Computed values

With r2SCAN, we obtain for a (001) slab of Mn4Pd3Zn (#47) a surface energy of 1.5 J/m2. Calculations on a (11-21) slab of ScNb3B8 (#191) with r2SCAN yield a surface energy of 2.5 J/m2.